Relaxed structures from a DFT study of the step SiH3Cl(g) → SiH2Cl* + H* (at neighbouring atoms of two dimers in one row (bare Si and bare Ge)) on clean Si(001)-2×1

They can include metastable forms, forms that only their symmetry keeps from distorting, and reference structures, such as a clean host or a free molecule. Many lattices were held, and may come from another functional. Learned potentials proposed many of the starting structures, and made any amorphous part.

A slab (1 Cl, 1 Ge, 35 H and 112 Si atoms), relaxed in r2SCAN+rVV10 with the first 64 atoms held:
149
Lattice="15.3748 0 0 0 15.3748 0 0 0 22" pbc="T T F"
H 1.922 0.789 4.75
H 5.766 0.789 4.75
H 9.609 0.789 4.75
H 13.453 0.789 4.75
H 1.922 3.055 4.75
H 5.766 3.055 4.75
H 9.609 3.055 4.75
H 13.453 3.055 4.75
H 1.922 4.633 4.75
H 5.766 4.633 4.75
H 9.609 4.633 4.75
H 13.453 4.633 4.75
H 1.922 6.899 4.75
H 5.766 6.899 4.75
H 9.609 6.899 4.75
H 13.453 6.899 4.75
H 1.922 8.476 4.75
H 5.766 8.476 4.75
H 9.609 8.476 4.75
H 13.453 8.476 4.75
H 1.922 10.742 4.75
H 5.766 10.742 4.75
H 9.609 10.742 4.75
H 13.453 10.742 4.75
H 1.922 12.32 4.75
H 5.766 12.32 4.75
H 9.609 12.32 4.75
H 13.453 12.32 4.75
H 1.922 14.586 4.75
H 5.766 14.586 4.75
H 9.609 14.586 4.75
H 13.453 14.586 4.75
Si 1.922 1.922 5.718
Si 5.766 1.922 5.718
Si 9.609 1.922 5.718
Si 13.453 1.922 5.718
Si 1.922 5.766 5.718
Si 5.766 5.766 5.718
Si 9.609 5.766 5.718
Si 13.453 5.766 5.718
Si 1.922 9.609 5.718
Si 5.766 9.609 5.718
Si 9.609 9.609 5.718
Si 13.453 9.609 5.718
Si 1.922 13.453 5.718
Si 5.766 13.453 5.718
Si 9.609 13.453 5.718
Si 13.453 13.453 5.718
Si 0 1.922 7.077
Si 3.844 1.922 7.077
Si 7.687 1.922 7.077
Si 11.531 1.922 7.077
Si 0 5.766 7.077
Si 3.844 5.766 7.077
Si 7.687 5.766 7.077
Si 11.531 5.766 7.077
Si 0 9.609 7.077
Si 3.844 9.609 7.077
Si 7.687 9.609 7.077
Si 11.531 9.609 7.077
Si 0 13.453 7.077
Si 3.844 13.453 7.077
Si 7.687 13.453 7.077
Si 11.531 13.453 7.077
Si 3.897 0.004 8.422
Si 11.588 -0.001 8.432
Si 15.357 0.002 8.428
Si 3.862 3.844 8.437
Si 7.627 3.844 8.435
Si 11.542 3.841 8.438
Si 15.31 3.843 8.431
Si 3.909 7.685 8.426
Si 7.682 7.693 8.447
Si 11.592 7.69 8.436
Si 15.364 7.685 8.432
Si 3.862 11.531 8.432
Si 7.631 11.529 8.432
Si 11.551 11.53 8.433
Si 15.314 11.53 8.428
Si 7.665 15.373 8.431
Si 1.948 0.003 9.685
Si 9.631 0.001 9.692
Si 1.889 3.845 9.688
Si 9.577 3.851 9.701
Si 1.958 7.684 9.687
Si 9.653 7.69 9.722
Si 1.893 11.53 9.686
Si 9.588 11.507 9.693
Si 5.779 0.017 9.871
Si 13.482 0.009 9.879
Si 13.423 3.845 9.887
Si 5.74 3.854 9.894
Si 5.788 7.677 9.883
Si 13.487 7.677 9.882
Si 5.741 11.525 9.885
Si 13.43 11.526 9.884
Si 1.918 1.922 11.012
Si 9.603 1.918 11.023
Si 1.924 5.765 11.018
Si 9.591 5.762 11.034
Si 1.925 9.608 11.009
Si 9.611 13.436 10.993
Si 1.915 13.454 11.006
Si 9.606 9.623 11.06
Si 5.759 1.927 11.294
Si 13.448 1.924 11.296
Si 5.786 5.77 11.314
Si 13.445 5.761 11.298
Si 5.754 9.598 11.286
Si 13.469 9.598 11.282
Si 5.723 13.469 11.258
Si 13.468 13.46 11.273
Si 3.732 1.82 12.544
Si 11.419 1.828 12.548
Si 0.101 2.029 12.548
Si 0.101 5.657 12.547
Si 3.746 5.875 12.547
Si 3.736 9.498 12.547
Si 7.776 9.538 12.523
Si 0.113 9.708 12.54
Si 0.106 13.349 12.543
Si 7.753 13.471 12.472
Si 3.722 13.569 12.545
Si 11.441 13.569 12.506
Si 7.776 2.067 12.562
Si 7.821 5.736 12.557
Si 11.421 5.869 12.552
Si 11.474 9.45 12.57
Si 0.988 0.003 13.281
Si 8.693 0.067 13.278
Si 2.854 3.851 13.281
Si 10.522 3.858 13.277
Si 0.99 7.68 13.284
Si 2.853 11.53 13.272
Si 10.757 11.504 13.295
Ge 8.368 11.528 13.729
Si 8.447 7.66 13.771
Si 3.214 0.007 14.008
Si 0.629 3.844 14.002
Si 8.302 3.886 13.982
Si 3.214 7.685 14.006
Si 10.877 7.663 14.014
Si 0.629 11.529 13.994
Si 10.915 15.369 13.989
H 7.802 7.678 15.117
Si 8.002 11.504 16.067
H 6.665 10.965 16.408
H 8.178 12.849 16.661
Cl 9.433 10.25 16.852

A slab (1 Cl, 1 Ge, 35 H and 112 Si atoms), relaxed in rev-vdW-DF2 with the first 64 atoms held:
149
Lattice="15.3748 0 0 0 15.3748 0 0 0 22" pbc="T T F"
H 1.922 0.789 4.75
H 5.766 0.789 4.75
H 9.609 0.789 4.75
H 13.453 0.789 4.75
H 1.922 3.055 4.75
H 5.766 3.055 4.75
H 9.609 3.055 4.75
H 13.453 3.055 4.75
H 1.922 4.633 4.75
H 5.766 4.633 4.75
H 9.609 4.633 4.75
H 13.453 4.633 4.75
H 1.922 6.899 4.75
H 5.766 6.899 4.75
H 9.609 6.899 4.75
H 13.453 6.899 4.75
H 1.922 8.476 4.75
H 5.766 8.476 4.75
H 9.609 8.476 4.75
H 13.453 8.476 4.75
H 1.922 10.742 4.75
H 5.766 10.742 4.75
H 9.609 10.742 4.75
H 13.453 10.742 4.75
H 1.922 12.32 4.75
H 5.766 12.32 4.75
H 9.609 12.32 4.75
H 13.453 12.32 4.75
H 1.922 14.586 4.75
H 5.766 14.586 4.75
H 9.609 14.586 4.75
H 13.453 14.586 4.75
Si 1.922 1.922 5.718
Si 5.766 1.922 5.718
Si 9.609 1.922 5.718
Si 13.453 1.922 5.718
Si 1.922 5.766 5.718
Si 5.766 5.766 5.718
Si 9.609 5.766 5.718
Si 13.453 5.766 5.718
Si 1.922 9.609 5.718
Si 5.766 9.609 5.718
Si 9.609 9.609 5.718
Si 13.453 9.609 5.718
Si 1.922 13.453 5.718
Si 5.766 13.453 5.718
Si 9.609 13.453 5.718
Si 13.453 13.453 5.718
Si 0 1.922 7.077
Si 3.844 1.922 7.077
Si 7.687 1.922 7.077
Si 11.531 1.922 7.077
Si 0 5.766 7.077
Si 3.844 5.766 7.077
Si 7.687 5.766 7.077
Si 11.531 5.766 7.077
Si 0 9.609 7.077
Si 3.844 9.609 7.077
Si 7.687 9.609 7.077
Si 11.531 9.609 7.077
Si 0 13.453 7.077
Si 3.844 13.453 7.077
Si 7.687 13.453 7.077
Si 11.531 13.453 7.077
Si 3.896 0.004 8.434
Si 11.588 -0.001 8.444
Si 15.357 0.002 8.44
Si 3.861 3.844 8.449
Si 7.626 3.844 8.448
Si 11.541 3.841 8.45
Si 15.309 3.843 8.444
Si 3.908 7.685 8.438
Si 11.594 7.689 8.447
Si 15.365 7.685 8.444
Si 3.862 11.53 8.443
Si 7.632 11.529 8.444
Si 11.551 11.53 8.444
Si 15.314 11.53 8.441
Si 7.666 15.373 8.442
Si 7.682 7.692 8.457
Si 1.946 0.003 9.71
Si 9.63 0.003 9.717
Si 1.89 3.846 9.714
Si 9.578 3.852 9.727
Si 1.957 7.683 9.712
Si 9.653 7.687 9.742
Si 1.895 11.529 9.711
Si 9.589 11.507 9.718
Si 5.779 0.02 9.887
Si 13.483 0.01 9.899
Si 13.421 3.845 9.908
Si 5.738 3.856 9.913
Si 5.788 7.676 9.901
Si 13.489 7.675 9.901
Si 5.741 11.524 9.903
Si 13.428 11.526 9.904
Si 1.917 1.922 11.049
Si 1.924 9.607 11.047
Si 9.612 13.437 11.028
Si 1.916 13.454 11.042
Si 9.604 1.918 11.061
Si 1.923 5.765 11.056
Si 9.592 5.762 11.071
Si 9.606 9.619 11.091
Si 5.759 1.928 11.32
Si 13.448 1.924 11.324
Si 5.786 5.77 11.342
Si 13.443 5.761 11.327
Si 5.75 9.597 11.31
Si 13.467 9.596 11.308
Si 5.718 13.471 11.28
Si 13.469 13.461 11.299
Si 7.744 13.479 12.508
Si 3.737 1.812 12.589
Si 11.425 1.819 12.597
Si 0.096 2.038 12.593
Si 7.769 2.08 12.606
Si 0.094 5.647 12.592
Si 7.817 5.729 12.6
Si 3.751 5.885 12.593
Si 11.423 5.879 12.6
Si 11.473 9.435 12.609
Si 3.74 9.487 12.592
Si 7.77 9.528 12.557
Si 0.105 9.717 12.585
Si 0.102 13.339 12.587
Si 3.727 13.578 12.59
Si 11.447 13.586 12.551
Si 0.99 0.003 13.327
Si 8.698 0.075 13.328
Si 2.852 3.852 13.328
Si 10.518 3.856 13.324
Si 0.99 7.68 13.331
Si 2.851 11.529 13.317
Si 10.763 11.507 13.339
Si 8.447 7.654 13.821
Ge 8.356 11.527 13.769
Si 3.232 0.008 14.096
Si 0.61 3.844 14.092
Si 8.281 3.89 14.07
Si 3.231 7.686 14.097
Si 10.892 7.663 14.109
Si 0.61 11.528 14.082
Si 10.936 15.371 14.085
H 7.779 7.676 15.172
Si 7.994 11.513 16.124
H 6.654 10.961 16.484
H 8.173 12.87 16.72
Cl 9.45 10.256 16.911

A slab (1 Cl, 1 Ge, 35 H and 112 Si atoms), relaxed in PBEsol with the first 64 atoms held:
149
Lattice="15.3748 0 0 0 15.3748 0 0 0 22" pbc="T T F"
H 1.922 0.789 4.75
H 5.766 0.789 4.75
H 9.609 0.789 4.75
H 13.453 0.789 4.75
H 1.922 3.055 4.75
H 5.766 3.055 4.75
H 9.609 3.055 4.75
H 13.453 3.055 4.75
H 1.922 4.633 4.75
H 5.766 4.633 4.75
H 9.609 4.633 4.75
H 13.453 4.633 4.75
H 1.922 6.899 4.75
H 5.766 6.899 4.75
H 9.609 6.899 4.75
H 13.453 6.899 4.75
H 1.922 8.476 4.75
H 5.766 8.476 4.75
H 9.609 8.476 4.75
H 13.453 8.476 4.75
H 1.922 10.742 4.75
H 5.766 10.742 4.75
H 9.609 10.742 4.75
H 13.453 10.742 4.75
H 1.922 12.32 4.75
H 5.766 12.32 4.75
H 9.609 12.32 4.75
H 13.453 12.32 4.75
H 1.922 14.586 4.75
H 5.766 14.586 4.75
H 9.609 14.586 4.75
H 13.453 14.586 4.75
Si 1.922 1.922 5.718
Si 5.766 1.922 5.718
Si 9.609 1.922 5.718
Si 13.453 1.922 5.718
Si 1.922 5.766 5.718
Si 5.766 5.766 5.718
Si 9.609 5.766 5.718
Si 13.453 5.766 5.718
Si 1.922 9.609 5.718
Si 5.766 9.609 5.718
Si 9.609 9.609 5.718
Si 13.453 9.609 5.718
Si 1.922 13.453 5.718
Si 5.766 13.453 5.718
Si 9.609 13.453 5.718
Si 13.453 13.453 5.718
Si 0 1.922 7.077
Si 3.844 1.922 7.077
Si 7.687 1.922 7.077
Si 11.531 1.922 7.077
Si 0 5.766 7.077
Si 3.844 5.766 7.077
Si 7.687 5.766 7.077
Si 11.531 5.766 7.077
Si 0 9.609 7.077
Si 3.844 9.609 7.077
Si 7.687 9.609 7.077
Si 11.531 9.609 7.077
Si 0 13.453 7.077
Si 3.844 13.453 7.077
Si 7.687 13.453 7.077
Si 11.531 13.453 7.077
Si 3.902 0.004 8.422
Si 11.592 -0.001 8.433
Si 15.358 0.002 8.427
Si 3.862 3.845 8.436
Si 7.622 3.844 8.435
Si 11.541 3.841 8.436
Si 15.304 3.843 8.431
Si 3.915 7.685 8.426
Si 7.685 7.692 8.446
Si 11.597 7.69 8.437
Si 15.364 7.685 8.431
Si 3.862 11.53 8.432
Si 7.626 11.529 8.431
Si 11.551 11.53 8.431
Si 15.307 11.53 8.429
Si 7.667 15.373 8.429
Si 1.95 0.004 9.684
Si 9.632 -0.001 9.694
Si 1.887 3.846 9.687
Si 9.575 3.85 9.7
Si 1.96 7.682 9.685
Si 9.655 7.691 9.722
Si 1.891 11.529 9.684
Si 9.585 11.505 9.689
Si 5.784 0.019 9.868
Si 13.486 0.01 9.879
Si 13.418 3.845 9.887
Si 5.736 3.856 9.894
Si 5.794 7.676 9.882
Si 13.491 7.676 9.882
Si 5.739 11.524 9.885
Si 13.424 11.526 9.885
Si 1.918 1.923 11.015
Si 9.604 1.917 11.027
Si 1.923 5.765 11.021
Si 9.595 5.759 11.037
Si 1.923 9.606 11.011
Si 9.611 13.431 10.996
Si 1.916 13.454 11.007
Si 9.608 9.626 11.062
Si 5.761 1.928 11.288
Si 13.449 1.924 11.291
Si 5.788 5.771 11.312
Si 13.445 5.761 11.295
Si 5.751 9.596 11.282
Si 13.469 9.597 11.278
Si 5.718 13.471 11.25
Si 13.469 13.46 11.269
Si 3.737 1.806 12.541
Si 11.424 1.811 12.548
Si 0.098 2.047 12.545
Si 0.097 5.637 12.544
Si 3.75 5.895 12.544
Si 3.736 9.478 12.543
Si 7.773 9.531 12.519
Si 0.109 9.725 12.539
Si 0.105 13.331 12.54
Si 7.746 13.474 12.466
Si 3.724 13.588 12.544
Si 11.444 13.593 12.505
Si 7.772 2.092 12.559
Si 7.822 5.721 12.556
Si 11.426 5.882 12.556
Si 11.475 9.43 12.567
Si 1 0.004 13.231
Si 8.712 0.081 13.231
Si 2.842 3.854 13.231
Si 10.507 3.856 13.228
Si 1 7.678 13.236
Si 2.841 11.53 13.219
Si 10.743 11.504 13.232
Ge 8.368 11.526 13.718
Si 8.458 7.651 13.76
Si 3.21 0.01 14.031
Si 0.632 3.843 14.027
Si 8.303 3.89 14.01
Si 3.209 7.685 14.029
Si 10.878 7.662 14.043
Si 0.634 11.529 14.017
Si 10.917 15.371 14.021
H 7.807 7.672 15.121
Si 8.056 11.527 16.07
H 6.702 11.014 16.448
H 8.275 12.889 16.65
Cl 9.474 10.25 16.855
